Simulation summary

compound	space group	theory	result
tetragonal TiCo<sub>4</sub>Al<sub>3</sub>	I4/mmm, tetragonal	SOGGA	net magnetic moment μ 0.1 μB/atom
rhombohedral LiSnAs	R-3m, rhombohedral	LAK	cell volume per atom 24 A^3/atom